trigonal Ca₂H₃Br (#164) was studied in DD-r2SCANH, where its computed maximum bandgap in the neighbourhood of the Fermi energy equals 3.542 eV and its computed energy gap between occupied and unoccupied states equals 3.542 eV.

A Vac_Ti⁰ center in orthorhombic ordered Hf₀.₅Ti₀.₅O₂ (#30) (24-atom cell, from the pure elements) was studied in hybrid DFT (HSE06), where its formation energy equals 16.86 eV.

A Ni_Pt center in cubic Cu₃Pt (#221) (1 in 8) was studied in AM05, where its DOS within ~0.4 eV of EF equals 0.543 states/eV per atom.

Sn substituting for Ga in MgGaAlO4 (C2/m) (1 in 6) was studied in EV93 (remark: doubtful: the moment doesn't fit the electron count, so bands are partly filled on this k-mesh), where its net spin magnetic moment per cell equals 0.775 μ_B and its maximum local spin moment equals 0.287 μ_B.

The (1 1 0) surface of tetragonal ZnMg₂Ba₃ (#123) (11.6 Å film) was studied in MACE-MPA-0 (machine-learned potential), where its surface energy σ equals 0.34 J/m2.

tetragonal CuCsF₃ (#127) was studied in SevenNet-0 (machine-learned potential), where its minimum optical phonon frequency ω_min at the Γ point (imaginary modes negative) equals -35.05 cm⁻¹.

Within DFT-PBEsol, a Si_As center in orthorhombic BiSr₅As₂ (#69) (1 in 8) is found to have an energy of substitution of 1.96 eV.

The (1 0 0) surface of tetragonal Ac₂MgO₄ (#139) (3.9 Å film) was studied in HISS, where its electron affinity χ equals 1.19 eV.